Calculated properties

Q: What does r2SCAN give for a Ga atom (bonded to 4 O; 2.57 Å from the defect) at interstitial H (charge +1; as a hydroxyl; nearest metals Zn at 2.5 Å, In at 2.5 Å, Ga at 2.6 Å, Zn at 2.7 Å and Zn at 3.0 Å) in amorphous InGaZnO_x (In/Ga/Zn molar ratio 5/1/6) (remark: not checked against measurements; a learned potential made the glass; includes a lasting rearrangement of the glass; without the cell's charged background, about 0.2 eV higher per unit of positive charge; with the core hole its sign may differ)?
A: The initial-state Ga 1s binding energy relative to the average for gallium in the defect-free film is -0.03 eV and the Ga 1s BE shift (initial state only, same atom, defective minus pristine) is -0.07 eV.

Task: estimate the HSE06+rVV10 on r2SCAN+rVV10 geometries result for single Pt atom on defective monolayer h-BN (free-standing, single B vacancy) (adsorption geometry, 71-atom sheet under periodic boundary conditions).
Answer: HOMO energy relative to the vacuum level on the atom's side -5.00 eV and lowest unoccupied molecular orbital (LUMO) energy with respect to the vacuum on the atom's side of the sheet -3.40 eV

Task: estimate the PBEsol result for Mg-Ti co-doped h-BN-like GaN (4.17% Mg, 4.17% Ti of cation sites), constrained to be planar (stress-free, Ga44Mg2Ti2N48 SQS supercell, one configuration) (remark: not checked against measurements).
Answer: energy relative to the wurtzite phase 402.9 meV per formula unit

Q: What does r2SCAN-D4//ωB97X-D3(BJ) give for the gas-phase ion-pair formation e⁻ + Y(MeCp)3 → Y(MeCp)2⁺ + MeCp⁻ + e⁻ (remark: not checked against measurements)?
A: The thermochemical threshold at 0 K is 6.92 eV.

Task: estimate the PBEsol ΔSCF on r2SCAN+rVV10 geometries result for a C atom (in C3H9Si; bonded to 3 H and Si; one of 3 alike) of the adsorbed product of the step O-H* + SiMe3(NMe2) → O-SiMe3* + HNMe2 on amorphous Al2O3 bearing 7.2 OH groups per square nanometer (θ = 0.90 nm⁻²) (remark: not checked against measurements; one small patch, and a learned potential made the glass; the surface is metastable, as it has a lower form; the product may have lower forms).
Answer: ΔBE(C 1s) vs. C bonded to 3 H and 1 Si in Me3SiNMe2(g) -1.12 eV

Q: What does r2SCAN on r2SCAN+rVV10 geometries give for a freestanding (101)-oriented Hf0.5Zr0.5O2 thin film 8 cation layers thick, cut from the ferroelectric orthorhombic Pca2_1 phase (polar axis c, Hf and Zr in alternate planes, in-plane lattice relaxed, with areas as cut, with 1 × (OH⁻ added on the positive face and H⁺ added on the negative face) per 37 Å² cell) (remark: not checked against measurements; sensitive to the arrangement of H)?
A: The vacuum level (VL) offset of the +P face with respect to the −P face is -0.05 eV.

Task: estimate the rev-vdW-DF2 result for CH2CCHCHCHCHCC adsorbed on Si-terminated PtSi(011) (axes b < a < c).
Answer: adsorbate net charge from Bader charge analysis -2.01 e, ΔΦ_ads at an area of 1.58 nm² per adsorbate -0.52 eV and highest-frequency harmonic mode of the adsorbate 3062 cm^-1

Q: What does rev-vdW-DF2//r2SCAN+rVV10 give for the reaction Ga(CF3COO)3* + 3 H* (on O) → Ga vacancy holding 3 H + Ga(CF3COO)3(g) at a top Ga atom (originally bonded to 3 O) on adsorbate-free β-Ga2O3(010) (1.37 nm² surface cell) (remark: not checked against measurements; a state may be metastable; crowded by its periodic images; the surface is metastable, as it has a lower form)?
A: The desorption energy of the etching product is 4.45 eV.

Q: What does r2SCAN on r2SCAN+rVV10 geometries give for a vacancy of O at the 180° domain wall on (110) in polar orthorhombic (Pca21) HfO2 (with the tetragonal pattern reversed and the polar layers in register, charge +2, defect at (0.25, 0.75, 0.25) of the non-polar parent's cell, 3-fold O site, one defect per 73 Å² of wall) (remark: not checked against measurements; uncorrected for its images' field, which can attract the wall)?
A: The E_bind (defect–wall, positive when attractive) is 0.963 eV and the absolute energy difference between the two domains is 0.002 eV.

Task: estimate the a collision-limit estimate on CCSD(T)//PBE0-D3(BJ) result for the gas-phase reaction SnH3(NEt2) → SnH3 + NEt2 (remark: not checked against measurements).
Answer: maximum possible log10 k∞ at 200 °C, k∞ in s⁻¹ -9.6, maximum possible log10 k∞ at 300 °C, k∞ in s⁻¹ -4.7 and maximum possible log10 k∞ at 400 °C, k∞ in s⁻¹ -1.3

Q: What does LAK on r2SCAN geometries give for an O atom (bonded to 1 Ga and 3 Zn; 2.59 Å from the defect) at interstitial H (charge +1; as a hydroxyl; nearest metals Zn at 2.3 Å, Zn at 2.4 Å, Zn at 2.4 Å, Zn at 2.6 Å and Zn at 2.7 Å) in amorphous In-Ga-Zn oxide (In:Ga:Zn = 1:1:4) (remark: such values missed their lab check; a learned potential made the glass; includes a lasting rearrangement of the glass)?
A: The oxygen-17 quadrupolar coupling C_Q is 2.27 MHz.

Task: estimate the r2SCAN result for an O atom (bonded to 2 In and 1 Zn; 3.75 Å from the defect) at an O vacancy holding one H (charge +1; as H on metal; the missing O was bonded to 1 Ga and 3 Zn; nearest metals Ga at 1.7 Å, Zn at 2.0 Å, Zn at 2.3 Å, Zn at 2.6 Å and Ga at 3.8 Å) in amorphous InGaZnO4 of low density (4.75 g/cm³) (remark: such values missed their lab check; a learned potential made the glass).
Answer: oxygen-17 quadrupolar coupling C_Q 4.90 MHz and EFG asymmetry parameter η 0.35

Q: What does PBE0-D3(BJ)//ωB97X-D3(BJ) give for an intermediate of the gas-phase reaction SiCl(CH3)3 + Si(NH2)(OSiH3)3 → Si(CH3)3(NHSi(OSiH3)3) + HCl (singlet, whose only reacting bonds are the old H-N and the new Si-N; second reactant: a molecular model of an amino group on oxide; surface modeled: silicon oxynitride) (remark: not checked against measurements)?
A: The 298 K enthalpy referenced to the isolated reactants is 10.4 kJ/mol.

Task: estimate the ωB97M-V//ωB97X-D3(BJ) result for gaseous MoH2Cl3⁺ (rearranged, cation of: trichlorodihydridomolybdenum).
Answer: lowest-energy spin multiplicity 3

Q: What does optB88-vdW//rev-vdW-DF2 give for the surface step BH3* + Cl* → BH2* + HCl* on the (111) face of nickel (remark: the same calculation in rev-vdW-DF2 missed its lab check; probably too high; only an estimate, as no saddle converged)?
A: The barrier height from the separately adsorbed reactants is 1.77 eV.

Task: estimate the rev-vdW-DF2 result for O/TiSi(210) (atomic adlayer, Si-terminated substrate, b < c < a) (surface cell area 0.97 nm²).
Answer: work function at a coverage of 1.0 per nm² 4.65 eV, mean atoms-in-molecules (Bader) net charge per adsorbate at 1.0 per square nanometre -1.43 e, work function at a coverage of 4.1 per nm² 4.74 eV, mean atoms-in-molecules (Bader) net charge per adsorbate at 4.1 per square nanometre -1.42 e, work function at a coverage of 6.2 per nm² 5.01 eV and mean atoms-in-molecules (Bader) net charge per adsorbate at 6.2 per square nanometre -1.41 e

Task: estimate the r2SCAN on r2SCAN+rVV10 geometries result for a Hf atom (bonded to 4 Cl, and to 3 O of the surface) of intact adsorbed HfCl4 on hydroxylated MgO(111), with 13.1 bridging OH per nm² (coverage 1.09 per nm²).
Answer: Bader atomic charge q(Hf) in the electronic ground state 2.51 e, Q_Bader of Hf (final state, incl. core-hole charge) 2.52 e and Bader electron gain ΔN of the adsorbate in response to core ionization (overestimates the transferred charge) 0.34

Task: estimate the a mean-field microkinetic model on RPBE//rev-vdW-DF2 (worse than guessing on published processes) result for thermal ALD of molybdenum films on Mo(110) from MoI4, with (CH3)3CNH2 as the second reactant (doses: 10 Pa for 2 s then 100 Pa for 10 s, with 5 s purges) (remark: this model missed its lab check; unlimited, CVD-like growth from an endless supply of gas).
Answer: net areal density of Mo atoms added per cycle at 200 °C 0.67 atoms/nm², net areal density of Mo atoms added per cycle at 300 °C 67 atoms/nm² and net areal density of Mo atoms added per cycle at 400 °C 1600 atoms/nm²

Task: estimate the ωB97M-V//ωB97X-D3(BJ) result for neutral loss of NH3 on electron ionization of gaseous HfF2(NH3) (products: HfF2⁺ + NH3 + 2 e⁻) (remark: not checked against measurements; the spin-orbit correction may lower a closed shell slightly too much).
Answer: thermochemical threshold at 0 K 8.63 eV

Q: What does LC-ωPBE-D3(BJ)/SMD//B3LYP-D4 give for OH⁻-mediated Ge–Si bond scission in the SiGe model cluster Ge(SiH3)2(OH)-SiH3 in water (direct reaction in 1 M etchant without forming an adduct, 3 extra explicit solvent waters) (remark: this method missed its lab check; ωB97M-V's barriers for Ge and SiGe are far above those from measured etch rates)?
A: The largest free energy barrier at 25 °C measured from the reactants or any preceding minimum is 105.9 kJ/mol and the log10 of the Eyring rate constant per bond (s⁻¹) at 25 °C and 1 M etchant is -5.8.

Q: What does transition-state theory on ωB97M-V//r2SCAN+rVV10 give for butanal adsorbed on amorphous WO3 with 4.1 × 10¹⁴ OH/cm² (model of W native oxide) (1.46 nm² periodic slab, gas held at 10 Pa) (remark: not checked against measurements; one patch of a glass that a learned potential made)?
A: The lg θeq for molecular adsorption at 250 °C, with no reactions considered is -3.9.

Task: estimate the r2SCAN+rVV10 result for tricarbonyl(trimethylenemethane)ruthenium adsorbed on a full inhibitor layer of (tert-butyl)(dimethylamino)dimethylsilane (bound by SiMe2(tBu)(NMe2) + H* → SiC6H15* + C2H7N; 2.1 per nm²) on amorphous SiO2 surface bearing 4.1 OH groups per nm² (1.45 nm² supercell) (remark: one patch of a glass that a learned potential made; the slab has a lower form).
Answer: nearest-neighbour distance from the molecule's H to surface O 2.43 Å, vertical distance of the precursor's Ru above the undisturbed layer's highest heavy atom 0.4 Å and Bader net charge of the adsorbate -0.02 e

Task: estimate the HSE06-D3(BJ)//r2SCAN+rVV10 result for the etch step (*Si)2(*SiH)SiF + HF(g) + NH3(g) → (*Si)2SiF2 + *SiH2 + NH3(g) (HF breaking the Si-Si dimer bond, with NH3 as the proton's relay) on Si(100)(2×1)-H, one H atop each dimer atom (1.18 nm² surface cell) (remark: r2SCAN+rVV10 missed its lab check on barriers; a higher saddle may lie on the way; the saddle covers only a later part of the step; the saddle covers only part of the step).
Answer: Ea,rev (from the adsorbed products) 1.11 eV

Task: estimate the HISS result for oxygen vacancy (V_O) in the vicinity of the HfO2/Si(001) interface (interface 1: HfO2/top Si(001) face, depth into amorphous HfO2: 6.5 Å, site coordination: 3 Hf) (remark: one site in one model; a lower structure may be missing; the same calculation in HSE06 missed its lab check).
Answer: Et − Ev (+2/+1), Si 1.07 eV

Q: What does B2GP-PLYP-D3(BJ)//ωB97X-D3(BJ) give for the unimolecular decomposition of RhI4(g) to RhI3(g) and I(g) (remark: not checked against measurements; a ground state's spin is unsure)?
A: The D_0 is 1.51 eV.

Task: estimate the r2SCAN+rVV10 on rev-vdW-DF2 geometries result for an ordered monolayer of the phosphonic acid C8H19O3P (R-PO(OH)2 → RPO3H* + ½ H2, R = octyl) on unmodified iridium (111) (areal density 4.49 nm⁻², 2-molecule supercell) (remark: not checked against measurements).
Answer: bare-surface work function Φ0 5.64 eV

Task: estimate the r2SCAN+rVV10//rev-vdW-DF2 result for α-V2O5 (space group Pmmn) (remark: not checked against measurements; has imaginary modes).
Answer: heat of formation at 298 K from solid vanadium and O2 gas at 1 bar, with harmonic phonons -2.477 eV atom⁻¹

Q: What does transition-state theory on HSE06-D3(BJ)//r2SCAN+rVV10 give for the reaction SiHCl3(g) → SiHCl2* + Cl* (dissociative adsorption) at two neighbouring top atoms (bare C and bare C) on 4H-SiC(000-1) that is otherwise covered with H (0.98 nm² surface cell) (remark: r2SCAN+rVV10 missed its lab check on barriers; a spin crossing wasn't calculated; its electronic state is in doubt)?
A: The common logarithm of the barrier-crossing frequency per free site, in s⁻¹, from the gas at 1 Torr and 1100 °C is 0.9, the common logarithm of the barrier-crossing frequency per free site, in s⁻¹, from the gas at 1 Torr and 1350 °C is 1.2, the common logarithm of the barrier-crossing frequency per free site, in s⁻¹, from the gas at 1 Torr and 1600 °C is 1.4, the log10[k(1100 °C)/s⁻¹], starting from the adsorbed state is 9.5, the log10[k(1350 °C)/s⁻¹], starting from the adsorbed state is 9.9 and the log10[k(1600 °C)/s⁻¹], starting from the adsorbed state is 10.2.

Q: What does rev-vdW-DF2//r2SCAN+rVV10 give for MoCl5 adsorbed on a full inhibitor layer of 1,3-diisopropylimidazol-2-ylidene (bound by IiPr → C9H15N2* + ½ H2; 1.3 per nm²) on bare W(110) (1.48 nm² cell) (remark: not checked against measurements; the inhibitors move aside, over an unknown barrier)?
A: The adsorption energy of the intact molecule, negative when bound is -5.68 eV.

Task: estimate the ωB97X-D3(BJ) result for gaseous ClCO⁺ (singlet, cation of: chloroformyl radical).
Answer: harm. freq. (mode 1/4, ascending) 499 cm^-1, harm. freq. (mode 2/4, ascending) 500 cm^-1, harm. freq. (mode 3/4, ascending) 832 cm^-1 and harm. freq. (mode 4/4, ascending) 2374 cm^-1

Task: estimate the PBEsol on r2SCAN geometries result for slip by 1/3[1-100] on (0001) in Re (space group P63/mmc) (in-plane biaxial strain of +2% (positive = tensile)) (remark: not checked against measurements).
Answer: unstable stacking-fault energy, relaxed only along the normal 681 mJ/m² and generalised stacking fault energy at complete slip, with relaxation restricted to the normal direction 219 mJ/m²

Q: What does scalar-relativistic LDA give for an isolated neutral Se–Te atom pair (lowest electronic state found, head-on collision, vs. center-of-mass energy) (remark: not checked against measurements)?
A: The minimum approach distance at an energy of 1 eV is 1.836 Å, the minimum approach distance at an energy of 3 eV is 1.777 Å, the minimum approach distance at an energy of 10 eV is 1.643 Å, the minimum approach distance at an energy of 30 eV is 1.443 Å, the minimum approach distance at an energy of 100 eV is 1.165 Å and the minimum approach distance at an energy of 300 eV is 0.915 Å.